Calculated properties

Crystal; Symmetry; Method; Result
Fe4Si (121) surface; I4/m; the study of adsorption in BEEF-vdW (on RPBE's structures); "BEEF-vdW error estimate for E_ads(H) 0.07 eV; BEEF-vdW error estimate for E_ads(N) 0.27 eV; spread of the difference between the H* and N* binding energies across the BEEF-vdW ensemble 0.23 eV"
FeHoSi3 (112) surface; I4mm; the study of adsorption in BEEF-vdW (on RPBE's structures); "BEEF-vdW error estimate for E_ads(H) 0.08 eV; BEEF-vdW ensemble standard deviation of the CH3 adsorption energy 0.13 eV; BEEF-vdW ensemble uncertainty in the adsorption energy difference between H and CH3 0.07 eV"